Computed values

When TaNb2B6 in P6/mmm is calculated with r²SCAN, the ΔE_f is -0.73 eV/atom.

When K3ReO4 in I-42m is calculated with r2SCAN + spin-orbit coupling, the spin splitting of the valence band is 0.00 meV, the spin-splitting energy ΔE (CB) is 48 meV and the SOC-induced spin-splitting parameter α (conduction band) is 0.29 eV Å.

We ran r²SCAN on lithium gallosilicate bromide sodalite (Li4Ga3Si3O12Br) and found that its average net Bader charge per Li atom is 0.91 e, its average net Bader charge per Ga atom is 1.98 e, its average net Bader charge per Si atom is 3.32 e, its average net Bader charge per O atom is -1.56 e and its average net Bader charge per Br atom is -0.88 e.

We ran r²SCAN on full-Heusler Fe2TaGa and found that its Ga 4p electron count per atom (filled states) is 2.7 and its Ga 4p-band center vs. E_F (occupied states) is -3.55 eV.